crystal	symmetry	theory	remark	energy of mixing from Si4C3Sn and Si4Ge3Sn in the R3m structure [meV/atom]
Si₈Ge₃C₃Sn₂	Pm	SCAN	doubtful: it includes the strain energy of another functional's geometry	169.8